Simulation summary

r²SCAN run on Nb2Au3 (space group I4/mmm) finished: mean density of states in a window of roughly ±0.2 eV centred on EF = 0.648 states/eV per atom
rev-vdW-DF2 run on VS3 (space group Cmcm), P = 1 GPa finished: mean density of states in a window of roughly ±0.2 eV centred on EF = 0.371 states/eV per atom
SOGGA run on Hf6NiGa2 (space group P-62m), -1.5% [0001] uniaxial strain finished: mean density of states in a window of roughly ±0.2 eV centred on EF = 0.996 states/eV per atom, uniaxial stress (tension positive) = -2.617 GPa
LDA run on Cs3In3As2 (space group R-3m) finished: mean density of states in a window of roughly ±0.2 eV centred on EF = 1.175 states/eV per atom
r2SCAN+SOC run on CePt2Al2 (space group P4/nmm) (remark: doubtful) finished: mean density of states in a window of roughly ±0.2 eV centred on EF = 0.829 states/eV per atom
WC run on MgErCu2 (space group Fm-3m) (remark: not the ground state) finished: mean density of states in a window of roughly ±0.2 eV centred on EF = 4.628 states/eV per atom, Fermi velocity averaged over the Fermi surface = 0.799 10⁵ m/s, spin polarization near EF = -84.91 %, largest on-site spin moment = 2.493 μ_B
vdW-DF3-opt2 run on YHfGe (space group I4/mmm) finished: mean density of states in a window of roughly ±0.2 eV centred on EF = 1.365 states/eV per atom
r²SCAN run on Ru8Co (space group I4/mmm) finished: mean density of states in a window of roughly ±0.2 eV centred on EF = 1.059 states/eV per atom, spin polarization near EF = -9.80 %, largest on-site spin moment = 1.968 μ_B
r2SCAN+rVV10 run on Au7Cu (space group Fmmm) finished: mean density of states in a window of roughly ±0.2 eV centred on EF = 0.263 states/eV per atom
MS-B86bl run on Y2Hg2In (space group P4/mbm), -4.5% biaxial strain in the (100) plane, other dimensions held finished: mean density of states in a window of roughly ±0.2 eV centred on EF = 0.593 states/eV per atom
PBEsol run on VMn3Se6 (space group R-3), (0001) in-plane biaxial strain of +1.6% finished: mean density of states in a window of roughly ±0.2 eV centred on EF = 0.734 states/eV per atom, spin polarization near EF = -3.07 %, largest on-site spin moment = 3.061 μ_B, strain energy Es = 2.501 meV per atom, ⟨σ∥⟩ (tension positive) = 1.464 GPa
PBEsol+SOC run on Hf2Br5Cl (space group Amm2) finished: mean density of states in a window of roughly ±0.2 eV centred on EF = 0.456 states/eV per atom